First-principles data

MgZnGa intermetallic (C2/m, no. 12) by r2SCAN meta-GGA => plasma frequency 6.90 eV, RMS Fermi velocity 10.8 ×10⁵ m/s, resistivity–mean free path product (ρλ) 11.8 ×10⁻¹⁶ Ω m², ω_p,min 6.53 eV, maximum Drude plasma frequency 7.13 eV, product of resistivity and electron mean free path along the most favourable axis 11.2 ×10⁻¹⁶ Ω m²